Simulation summary

Calculations on W4Cr (space group I4/m, No. 87) with r²SCAN yield a ⟨V_Bader⟩(W) of 16.1 Å³ and a ⟨V_Bader⟩(Cr) of 11.1 Å³.
With r2SCAN+rVV10, we obtain for SiAs2 (space group Pnma) an electron band mass of 0.31 m0.
Calculations on TlCdPuTe3 (space group Cmcm, No. 63) with r2SCAN+rVV10 yield a ⟨V_Bader⟩(Tl) of 31.8 Å³, a ⟨V_Bader⟩(Cd) of 21.6 Å³, a ⟨V_Bader⟩(Pu) of 23.1 Å³ and a ⟨V_Bader⟩(Te) of 41.5 Å³.
With r²SCAN, we obtain for Ca6InGa2 (space group Immm, No. 71) a first-neighbor distance r(Ga–Ga) of 2.55 angstrom, a minimum calcium–gallium bond distance d_min of 3.08 angstrom, a minimum indium–gallium bond distance d_min of 3.25 angstrom and a minimum calcium–indium bond distance d_min of 3.36 angstrom.